Relaxed structures from a DFT study of the gas-phase protolysis Cu(dmap)2 + N2H4 → Cu(NH2NH)(dmap) + Hdmap; Hdmap: 1-dimethylamino-2-propanol, dmap: 1-dimethylamino-2-propoxide

They can include metastable forms and fragments. Learned potentials proposed many of the starting structures.

A free molecule (5 C, 1 Cu, 15 H, 3 N and 1 O atoms, doublet), relaxed in ωB97X-D3(BJ):
25
pbc="F F F"
Cu -0.891 -0.488 -1.006
C 2.263 2.05 -0.976
H 1.55 2.888 -1.049
H 2.769 1.951 -1.947
H 3.02 2.29 -0.209
C 1.515 0.755 -0.658
H 2.282 -0.052 -0.576
O 0.583 0.46 -1.644
C 0.82 0.873 0.711
H 0.212 1.792 0.708
H 1.542 0.937 1.55
N -0.107 -0.258 0.911
C -1.107 0.014 1.942
H -1.811 -0.829 1.997
H -1.667 0.924 1.683
H -0.639 0.157 2.935
C 0.601 -1.51 1.204
H 1.144 -1.446 2.166
H 1.322 -1.724 0.404
H -0.125 -2.333 1.251
N -2.474 -1.541 -0.916
H -3.297 -1.039 -0.589
N -2.31 -1.208 -2.307
H -3.033 -0.629 -2.715
H -2.162 -2.038 -2.869

The reactants' complex (10 C, 1 Cu, 28 H, 4 N and 2 O atoms, doublet), relaxed in ωB97X-D3(BJ):
45
pbc="F F F"
Cu -0.051 0.173 -0.067
C -0.482 0.445 -4.147
H 0.195 0.188 -4.979
H -0.563 1.543 -4.081
H -1.482 0.046 -4.375
C 0.003 -0.122 -2.813
H 0.093 -1.229 -2.944
O -0.875 0.192 -1.785
C 1.403 0.418 -2.481
H 1.361 1.518 -2.525
H 2.176 0.075 -3.198
N 1.765 0.051 -1.101
C 2.162 -1.355 -0.976
H 2.299 -1.585 0.09
H 1.373 -2.004 -1.379
H 3.103 -1.558 -1.525
C 2.798 0.914 -0.528
H 2.487 1.965 -0.615
H 2.908 0.667 0.536
H 3.766 0.791 -1.051
C 0.527 -0.766 3.917
H 0.26 0.244 4.271
H 1.616 -0.888 4.025
H 0.026 -1.507 4.562
C 0.134 -0.929 2.449
H 0.391 -1.974 2.153
O 0.805 -0.01 1.644
C -1.381 -0.749 2.273
H -1.657 0.231 2.69
H -1.967 -1.529 2.798
N -1.712 -0.722 0.836
C -1.791 -2.065 0.253
H -0.867 -2.62 0.465
H -2.646 -2.632 0.67
H -1.903 -1.965 -0.835
C -2.935 0.029 0.547
H -3.826 -0.474 0.969
H -2.854 1.032 0.989
H -3.038 0.122 -0.543
N -0.412 2.604 1.714
H -0.049 3.515 1.972
H 0.189 1.865 2.085
N -0.394 2.419 0.301
H -1.286 2.681 -0.099
H 0.331 2.956 -0.163
